| Formula | Symmetry | Functional | Highest Stoner factor |
|---|---|---|---|
| ScZr | P-6m2 | linear response in LDA | 0.79 |
| Al2V5C3 | R-3m | linear response in LDA | 0.58 |
| o-RuMoP | - | linear response in LDA | 0.72 |